Compound & System & Functional & Remark & Mean O-Si bond length to the surface [Å] & Mean net Bader charge of the largest adsorbed fragment per molecule [e] & Dipole moment change per cell with respect to the uninhibited surface (positive end outward = positive) [e Å] \\
\hline
methylated a-SiO$_{2}$ (SiOCH model) with 2.8 Si-CH$_{3}$ and 1.4 OH per nm² & inhibitor layer of ethanol (bound by EtOH → C2H5O* + H*, opening a bond of the surface), 1.45 nm² cell, 0.7 molecules per nm² & r2SCAN+rVV10 & one patch of a glass that a learned potential made; sensitive to the site; the slab may have a lower form; this layer may not form & 1.64 & -0.83 & 0.31 \\
NH$_{2}$/NH-terminated amorphous Si$_{3}$N$_{4}$ (4.3 NH$_{2}$/nm², 4.3 NH/nm²) & inhibitor layer of butyltrihydroxysilane (bound by Si(nBu)(OH)3 + NH2* → SiC4H11O3* + NH3), 1.16 nm² cell, 0.9 molecules per nm² & r2SCAN+rVV10 & one patch of a glass that a learned potential made; the slab has a lower form & 1.65 & -0.92 & -0.35 \\